r²SCAN+rVV10 predicts that GaGeS (R-3m, no. 166) (at a temperature of 300 K) has an a-axis κ<sub>ph</sub> within one 100 nm crystallite of 12 W/mK, a lattice thermal conductivity κ<sub>L</sub> of an individual 100 nm crystallite along the b axis of 12 W/mK and a single-grain lattice thermal conductivity κ<sub>l</sub> (c axis, 100 nm grain) of 0.89 W/mK.

HSE06+SOC predicts that mobile electrons in stannite CuZn<sub>2</sub>InS<sub>4</sub> (I-42m, no. 121) has a maximum PF/τ at 300 K of 1.7 ×10¹⁰ W/(m K² s), a maximum PF/τ at 600 K of 4.7 ×10¹⁰ W/(m K² s) and a maximum PF/τ at 900 K of 8.4 ×10¹⁰ W/(m K² s).

r²SCAN+SOC gives mobile electrons in AgGaSeS (Cc, no. 9) a maximum PF/τ at 300 K of 1.5 ×10¹⁰ W/(m K² s), a maximum PF/τ at 600 K of 4.1 ×10¹⁰ W/(m K² s) and a maximum PF/τ at 900 K of 7.2 ×10¹⁰ W/(m K² s).

r²SCAN+rVV10 predicts that K6O2IBr (P4/mmm) has a specific heat at constant volume at 298 K of 0.503 J g⁻¹ K⁻¹.

r²SCAN+rVV10 gives Ba3Ag2Zn2P4 (P-3m1) an average on-site harmonic force constant for barium of 74 N/m, an average on-site harmonic force constant for silver of 86 N/m, an average on-site harmonic force constant for zinc of 56 N/m and an average on-site harmonic force constant for phosphorus of 100 N/m.

DFT (r2SCAN) predicts that sodalite-type Ca<sub>4</sub>Al<sub>6</sub>O<sub>12</sub>S (I-43m, no. 217) (remark: signs depend on the cell's orientation) has a piezoelectric matrix element e<sub>14</sub> (stress-charge form) of 0.47 C/m².

DFT (r2SCAN) predicts that IrSn<sub>4</sub> (P3<sub>1</sub>21, no. 152) (at a temperature of 600 K) (remark: metallic, and in good metals electrons carry most of the heat; the lattice part leaves out scattering by electrons, so may be too high) has an a-axis κ<sub>ph</sub> within one 100 nm crystallite of 1.1 W/mK, a lattice thermal conductivity κ<sub>L</sub> of an individual 100 nm crystallite along the b axis of 1.1 W/mK and a single-grain lattice thermal conductivity κ<sub>l</sub> (c axis, 100 nm grain) of 1.3 W/mK.

r²SCAN+U predicts that CaVF<sub>5</sub> (C2/c, no. 15) (remark: without LO-TO splitting) has a top zone-centre optical mode of 604 cm^-1.

DFT (r2SCAN) gives BaCa<sub>2</sub>(CO<sub>3</sub>)<sub>2</sub>F<sub>2</sub> (Cmcm, no. 63) (at a temperature of 600 K) a third-order force as a percentage of the second-order force for classical thermal displacements of 19, a four-phonon share of heat-carrying phonon scattering in per cent of 22 and a coherence contribution to lattice thermal conductivity in percent of 39.

r²SCAN+rVV10 and r²SCAN gives Ba<sub>2</sub>GeS<sub>5</sub> (Cm, no. 8) a position of the strongest Raman peak of 379 cm^-1, an area percentage of the strongest Raman peak of 25, a Raman efficiency dS/dΩ of the most intense line of 1200 ×10⁻⁹ per cm per sr, a total Raman scattering efficiency of 4800 ×10⁻⁹ per cm per sr and a mean optical dielectric constant of 4.97.

r²SCAN and PBEsol+U predicts that VP<sub>4</sub> (C2/c, no. 15) has a max. polar LO freq. of 465 cm^-1.

r²SCAN+SOC predicts that electrons in SrAg2SiSe2S2 (C2) (remark: The undoped crystal's own electrons and holes change the coefficient by 10 μV/K or more up to 10¹⁸ per cm³ at 900 K, and the second set's often at heavier doping and lower temperature too. Those values hang on the gap, and on giving electrons and holes the same relaxation time. r2SCAN usually makes a gap too narrow. HSE06 gives these bands a gap of 1.35 eV) has a maximum PF/τ at 300 K of 2.2 ×10¹⁰ W/(m K² s), a maximum PF/τ at 600 K of 8.9 ×10¹⁰ W/(m K² s) and a maximum PF/τ at 900 K of 17 ×10¹⁰ W/(m K² s).

r²SCAN+SOC gives hole transport in KLaPdO<sub>3</sub> (C2/m, no. 12) (remark: The undoped crystal's own electrons and holes change the coefficient by 10 μV/K or more up to 10¹⁹ per cm³ at 600 K and up to 10²⁰ at 900 K, and the second set's often at heavier doping and lower temperature too. Those values, of which some even have their sign reversed, hang on the gap, and on giving electrons and holes the same relaxation time. r2SCAN usually makes a gap too narrow. HSE06 gives these bands a gap of 2.19 eV) a S at carrier concentration 1e+18 cm⁻³ and T = 300 K of 710 μV K⁻¹, a S at carrier concentration 1e+19 cm⁻³ and T = 300 K of 512 μV K⁻¹, a S at carrier concentration 1e+20 cm⁻³ and T = 300 K of 314 μV K⁻¹ and a S at carrier concentration 1e+21 cm⁻³ and T = 300 K of 121 μV K⁻¹.

r²SCAN+rVV10 gives GdScBr<sub>6</sub> (C2, no. 5) a specific heat at constant volume at 298 K of 0.282 J g⁻¹ K⁻¹.

r²SCAN+rVV10 predicts that ordered FrBr<sub>0.75</sub>Cl<sub>0.25</sub> (Pm-3m, no. 221) has an average on-site harmonic force constant for francium of 26 N/m, an average on-site harmonic force constant for bromine of 26 N/m and an average on-site harmonic force constant for chlorine of 17 N/m.

HSE06+SOC gives mobile electrons in CaRh<sub>2</sub>Ge<sub>2</sub> (I4/mmm, no. 139) a S at carrier concentration 1e+18 cm⁻³ and T = 900 K of 1 μV K⁻¹, a S at carrier concentration 1e+19 cm⁻³ and T = 900 K of 1 μV K⁻¹, a S at carrier concentration 1e+20 cm⁻³ and T = 900 K of 1 μV K⁻¹ and a S at carrier concentration 1e+21 cm⁻³ and T = 900 K of 2 μV K⁻¹.